Calculated properties

compound & space group & method & remark & net magnetic moment [μB per atom] \\
\hline
Ba₁₆NbP₇O₂₄N₈ & Cm & r2SCANh & - & 0.00 \\
Ag₂Au₂Zn & C2/c & DFT (r2SCAN) & - & 0.00 \\
La₇LuNb₂₄O₇₂ & Cm & DFT (r2SCAN) & - & 0.00 \\
Y₅W₂O₁₂ & C2/m & DFT (r2SCAN) & the magnetic order is undecided & 0.00 \\
GaSeCl & Pnnm & r2SCAN+rVV10 & - & 0.00 \\
La2MgRuO6 & R-3 & DFT (r2SCAN) & - & 0.20 \\
α-sodium monouranate & - & hybrid DFT (HSE06) & - & 0.00 \\
Hf₃TaC₄ & R3̄m & DFT (r2SCAN) & - & 0.00 \\